{"formula": "α-Al₂O₃(0001), chlorinated, 5.1 terminal Cl plus 5.1 bridging OH per nm²", "case": "reaction O-H* + Ti(OiPr)4 → O-Ti(OiPr)3* + iPrOH (first ligand exchange), in-plane supercell area 1.37 nm²", "xc": "HSE06-D3(BJ)//r2SCAN+rVV10", "remark": "not checked against measurements", "reaction energy after desorption of the gaseous product, relative to the separated reactants [eV]": -0.37, "energy of reaction from isolated reactants to isolated products, at the best site identified [eV]": -0.52, "reaction energy ΔE, separated reactants → adsorbed products (before desorption) [eV]": -0.79, "desorption energy of the gaseous product [eV]": 0.42}
{"formula": "H abstraction from adsorbed SiH₂OC(CF₃)(CHC(CF₃)(O)), giving SiHOC(CF₃)(CHC(CF₃)(O))* + H*, on Rh(100)", "xc": "RPBE//rev-vdW-DF2", "remark": "not checked against measurements", "ΔrE for separately adsorbed species [eV]": -0.86}
{"formula": "(0001) surface of InN, hydrogen-terminated away from the reaction site", "case": "reaction GaCl3(g) + NH2* → NH(GaCl2)* + HCl(g) (exchange with a surface group; the two bonds swap partners) at a surface In atom, H on 3 of every 4 surface atoms, including a neighbouring In, 1.30 nm² slab cell", "xc": "rev-vdW-DF2//r2SCAN+rVV10", "remark": "not checked against measurements; other bonds change too; the surface rearranged as it relaxed", "reaction energy after desorption of the gaseous product, relative to the separated reactants [eV]": -0.08, "reaction energy ΔE, separated reactants → adsorbed products (before desorption) [eV]": -0.30, "desorption energy of the gaseous product [eV]": 0.22}
{"formula": "surface dissociation of AlH(dmap)* into AlH* and dmap* on Al-terminated NiAl(100)", "case": "dmap: 1-dimethylamino-2-propoxide", "xc": "rev-vdW-DF2", "remark": "this method puts whole depositions too far uphill", "ΔrE for separately adsorbed species [eV]": -0.09}